Simulation summary

| formula | space group | method | remark | result |
|---|---|---|---|---|
| Ga4 Pd1 Pt1 Sc2 | Amm2 | r2SCAN | - | Im ε_inter at ħω = 0.5 eV 41; Im ε_inter at ħω = 0.75 eV 26; Im ε_inter at ħω = 1 eV 25; Im ε_inter at ħω = 1.25 eV 27; Im ε_inter at ħω = 1.5 eV 26; Im ε_inter at ħω = 2 eV 20 |
| C3H8ON2 | P21212 | r2SCAN+rVV10 | - | calculated band gap Eg 5.11 eV |
| NaTcCl5 | C2/c | r2SCAN+rVV10 | - | effective hole mass mh parallel to [10−1] 1.6 m₀; mh* (∥ b) 1.7 m₀; effective hole mass 10° away from the [101] direction 5.7 m₀ |
| NbOBr2Cl | C2 | r2SCAN+rVV10 | - | principal EFG component Vzz at the Nb site -20.2 ×10²¹ V/m²; asymmetry parameter η of the Nb EFG tensor 0.27; Nb quadrupolar coupling constant CQ (absolute value) 156 MHz; frequency of the uppermost Nb NQR line 25.9 MHz; principal EFG component Vzz at the O site -1.63 ×10²¹ V/m²; asymmetry parameter η of the O EFG tensor 0.49 |
| Cs1 P2 Se7 Y1 | C2 | r2SCAN+rVV10 | - | Cs 5p orbital occupancy per atom 6.0; band center ε_5p − E_VBM of occupied Cs states -7.73 eV; Y 4d orbital occupancy per atom 1.7; P 3p orbital occupancy per atom 2.9; Se 4p orbital occupancy per atom 4.5; band center ε_4p − E_VBM of occupied Se states -1.99 eV |
| Mo1 S6 Se2 Ta3 | Imm2 | HSE06 | - | maximum magnitude of the atomic-sphere moment μ(Ta) 0.37 μB; maximum magnitude of the atomic-sphere moment μ(Mo) 0.33 μB |
| Co2 Ir2 Rh1 | P-3m1 | r2SCAN | metallic, and in good metals electrons carry most of the heat | bulk-to-shear modulus ratio 1.79; speed of sound (longitudinal) 5.66 km/s; transverse wave speed cT 3.20 km/s; average speed of sound 3.56 km/s; Debye characteristic temperature 451 K; minimum lattice thermal conductivity 1.2 W/m·K |
| Rb3Sc3USe8 | R-3m | r2SCAN+rVV10 | - | m*_DOS (electrons) 2.6 m₀; effective density of states in the conduction band at room temperature 1.1e+20 per cm³; energy distance to the next-lowest conduction band with the same spin orientation 0.26 eV; opposite-spin CB edge relative to the overall CB minimum 0.57 eV; mh 1.2 m₀; mdh* 1.0 m₀ |